First-principles data

PBEsol at r²SCAN's lattice run on aluminum arsenide AlAs, complex of a vacant As site and an interstitial H atom (Va_As–H_i), Cs geometry, charge q = -2 finished: minimum H-Al bond distance at the defect in the 64-site cell with one k-point = 1.647 Å
r2SCAN run on alpha-Al2O3, complex of a Zr-on-Al substitution and an interstitial H atom (Zr_Al–H_i), C3-symmetric defect with net charge -2 finished: hydrogen–aluminum bond distance in the defect center = 1.621 Å, net integrated spin magnetization = 2 μ_B